Calculated properties

formula & case & theory & d_min(Co-Al) at the Co solute [Å] & d_min(Co-Ru) at the Co solute [Å] & q_Bader of the Co solute [e] & Hirshfeld-partitioned magnetic moment of solute Co [μB] & Voronoi atomic volume of segregated Co [Å³] \\
\hline
Co_Ru at the Σ5 (210)[001] STGB of CsCl-type RuAl & lowest-energy site, one solute atom per 1.19 nm² & DFT (r2SCAN) & 2.39 & 2.50 & 0.00 & 2.00 & 14.6 \\